First-principles data

crystal & system & functional & remark & result \\
\hline
pristine nickel (111) substrate & surface Ni atom (bonded to H and 9 Ni, and to Si of the adsorbate; 0.1 Å above the adsorbate-free surface's top heavy atom; one of 3 alike) beside the adsorbed product of the step SiH4 → SiH3* + H*, adsorbate coverage of 1.20 per nm² & r2SCAN ΔSCF on r2SCAN+rVV10 geometries & its lab check passed, but had no case like this; its calibration, in a metal, may not carry over; the product may have lower forms; about the mean of a spin-split line & Ni 2p3/2 core-level binding energy (CLBE, Fermi-level reference, aligned to one measured peak) 852.58 eV \\
bare NiSi(010), in the setting Pnma, whose b is the shortest axis & surface Ni atom (bonded to H and 3 Si, and to Si of the adsorbate; 0.2 Å above the adsorbate-free surface's top heavy atom) beside intact adsorbed SiH2, coverage 0.89 per nm² & PBEsol ΔSCF on r2SCAN+rVV10 geometries & its lab check passed, but had no case like this; the thin slab distorts; the surface is metastable, as it has a lower form; its calibration, in a metal, may not carry over; at best metastable, as a reacted form is lower; a bond of the surface opens & Ni 2p3/2 core-level binding energy (CLBE, Fermi-level reference, aligned to one measured peak) 852.82 eV \\
bare NiAl(110) & surface Ni atom (bonded to 6 Al and 4 Ni, and to C of the adsorbate; level with the adsorbate-free surface's top heavy atom) beside adsorbed MgCp2 (with a ligand detached from its metal), coverage 1.08 per nm² & PBEsol ΔSCF on r2SCAN+rVV10 geometries & its lab check passed, but had no case like this; partly dissociated, with a bond stretched by over 18% & Ni 2p3/2 core-level binding energy (CLBE, Fermi-level reference, aligned to one measured peak) 852.73 eV; Ni 2p3/2 chemical shift referenced to the substrate's own Ni 2p3/2 line -0.14 eV \\
hydroxylated α-Al$_{2}$O$_{3}$ (0001) facet with bridge-bonded OH at a surface concentration of 15.3/nm² & Ni atom (in C3NiO3; bonded to 3 C, and to O of the surface) of the adsorbed product of the step Ni(CO)4 → Ni(CO)3* + CO, adsorbate coverage of 0.73 per nm² & r2SCAN ΔSCF on r2SCAN+rVV10 geometries & its lab check passed, but had no case like this; its calibration, in a metal, may not carry over; the product may have lower forms; less sure for a transition metal in a compound & Ni 2p3/2 binding energy (referenced to the vacuum level of the adsorbate-free surface, calibrated to one measured line) 859.27 eV \\